Calculated properties

Cu2TiO4 in Imma by a learned potential, on a structure that the potential relaxed and DFT didn't => V_MLIP (MLIP-relaxed geometry, not DFT-relaxed) 10.62 Å³ per atom, E_f (MLIP energy and geometry, not DFT-relaxed) -1.748 eV atom⁻¹, ML-potential decomposition energy (negative if stable, structure relaxed by the potential and not by DFT) 88 meV/atom
Pr2HfAs2F4 in No. 164 by a learned potential, on a structure that the potential relaxed and DFT didn't => V_MLIP (MLIP-relaxed geometry, not DFT-relaxed) 16.78 Å³ per atom, E_f (MLIP energy and geometry, not DFT-relaxed) -3.089 eV atom⁻¹, ML-potential decomposition energy (negative if stable, structure relaxed by the potential and not by DFT) 45 meV/atom
KBaInMoO6 in F-43m by a learned potential, on a structure that the potential relaxed and DFT didn't => V_MLIP (MLIP-relaxed geometry, not DFT-relaxed) 13.34 Å³ per atom, E_f (MLIP energy and geometry, not DFT-relaxed) -2.349 eV atom⁻¹, ML-potential decomposition energy (negative if stable, structure relaxed by the potential and not by DFT) 47 meV/atom
platinum zirconium selenide (Pt2ZrSe4) in No. 88 by a learned potential, on a structure that the potential relaxed and DFT didn't => V_MLIP (MLIP-relaxed geometry, not DFT-relaxed) 20.20 Å³ per atom, E_f (MLIP energy and geometry, not DFT-relaxed) -0.792 eV atom⁻¹, ML-potential decomposition energy (negative if stable, structure relaxed by the potential and not by DFT) 74 meV/atom
BaSn2F3 in P4/nmm by a learned potential, on a structure that the potential relaxed and DFT didn't => V_MLIP (MLIP-relaxed geometry, not DFT-relaxed) 21.37 Å³ per atom, E_f (MLIP energy and geometry, not DFT-relaxed) -2.505 eV atom⁻¹, ML-potential decomposition energy (negative if stable, structure relaxed by the potential and not by DFT) 206 meV/atom
lithium barium bismuth telluride (Li2Ba2BiTe3) in No. 115 by a learned potential, on a structure that the potential relaxed and DFT didn't => V_MLIP (MLIP-relaxed geometry, not DFT-relaxed) 30.85 Å³ per atom, E_f (MLIP energy and geometry, not DFT-relaxed) -1.379 eV atom⁻¹, ML-potential decomposition energy (negative if stable, structure relaxed by the potential and not by DFT) 122 meV/atom
lithium iridium tin silicide (LiIr2SnSi2) in No. 194 by a learned potential, on a structure that the potential relaxed and DFT didn't => V_MLIP (MLIP-relaxed geometry, not DFT-relaxed) 14.63 Å³ per atom, E_f (MLIP energy and geometry, not DFT-relaxed) -0.532 eV atom⁻¹, ML-potential decomposition energy (negative if stable, structure relaxed by the potential and not by DFT) 36 meV/atom
LiHfIr2Sn2 in P63/mmc by a learned potential, on a structure that the potential relaxed and DFT didn't => V_MLIP (MLIP-relaxed geometry, not DFT-relaxed) 17.44 Å³ per atom, E_f (MLIP energy and geometry, not DFT-relaxed) -0.567 eV atom⁻¹, ML-potential decomposition energy (negative if stable, structure relaxed by the potential and not by DFT) 98 meV/atom
barium bismuth oxide (BaBi8O) in No. 156 by a learned potential, on a structure that the potential relaxed and DFT didn't => V_MLIP (MLIP-relaxed geometry, not DFT-relaxed) 33.69 Å³ per atom, E_f (MLIP energy and geometry, not DFT-relaxed) -0.469 eV atom⁻¹, ML-potential decomposition energy (negative if stable, structure relaxed by the potential and not by DFT) 105 meV/atom